1. CrKAs$_{2}$O$_{7}$ (C2, No. 5), (001) plane strained biaxially by -4.5%: GGA-PBEsol (remark: doubtful: the cells may differ in a second way, such as a distortion that only some of them made, so their differences needn't come from the stated change) max. atomic spin moment m$_{s}$ 2.748 Bohr magnetons, strain energy 14.04 meV atom⁻¹, mean in-plane stress σ$_{∥}$ (positive = tensile) -3.213 GPa